Calculated properties

the RPA on a reaction (on r2SCAN's orbitals) run on defect chalcopyrite mercury gallium telluride finished: RPA reaction energy for release of solid tellurium = 0.44 eV per Te atom
the RPA on a reaction (on r2SCAN's orbitals) run on NaAsTe₂ in C2/c, No. 15, reaction: release_Te finished: RPA reaction energy for release of solid tellurium = 0.02 eV per Te atom